At the PET-OMat-S (machine-learned potential) level, NbRhNi [I4mm] shows a lowest optical phonon at the zone centre (negative if imaginary) of 151.1 cm⁻¹.